With DFT-r2SCAN, we obtain for AlZn2SbO6 [R3] (lattice parameters set to ScZn2SbO6 values) a calculated smallest direct gap of 2.029 eV.

Calculations on karrooite (MgTi2O5) (biaxially strained by -1.6% in the (010) plane) with DFT-HSE06 yield a calculated smallest direct gap of 4.472 eV. When unstrained MgTi2O5 (pseudobrookite, Cmcm) is measured, the band gap is 3.4 eV.

With DFT-HSE06, we obtain for In2AlPAs2 [Pm] (+2% axial strain in the [001] direction) a calculated smallest direct gap of 0.923 eV.

With r2SCAN+D3(BJ), we obtain for WS3 (tungsten sulfide) [Pbcn] a calculated smallest direct gap of 1.071 eV.

With DFT (LDA), we obtain for ordered AgInS0.5Te1.5 [C2] (P = 3 GPa) (remark: doubtful: the gap is so narrow that the bands may be crossed or inverted) a calculated smallest direct gap of 0.122 eV.

With r2SCAN0, we obtain for LiZn2GaO4 (lithium zinc gallium oxide) [I-42m] a calculated smallest direct gap of 4.591 eV.

Calculations on CdIn2S4 [R-3m] with SCAN0 yield a calculated smallest direct gap of 2.763 eV. Measurements on CdIn2S4 (Fd-3m) find a smallest direct gap of 2.62 eV (300 K, absorption).

With DFT-r2SCAN, we obtain for rutile SnO2 (biaxially strained by -1.5% in the (100) plane) a calculated smallest direct gap of 1.957 eV. Measurements on SnO2 (P42/mnm) find a band gap of 3.6 eV (n-type).